{"formula": "AgTeO", "sg": "P1, no. 1", "xc": "DFT (PBEsol)", "remark": "without LO-TO splitting", "highest optical phonon frequency at Γ [cm-1]": 619}
{"formula": "In6As5N", "sg": "P31m", "case": "-0.5% biaxial strain in the (10-10) plane", "xc": "GFN1-xTB (tight binding)", "V/N [Å³/atom]": 25.4}
{"formula": "KNa2Au3P2", "sg": "R-3m", "case": "+1.5% shear strain between [1-100] and [0001]", "xc": "HSE06 hybrid DFT", "calculated smallest direct gap [eV]": 1.205, "strain energy Es [meV per atom]": 0.238, "shear stress [GPa]": 0.216}
{"formula": "ordered SnSi1.5Ge0.5C2", "sg": "R3m, no. 160", "case": "under an applied pressure of 6 GPa", "xc": "DFT (PBEsol)", "N(E) within ~0.2 eV of EF [states/eV per atom]": 0.129}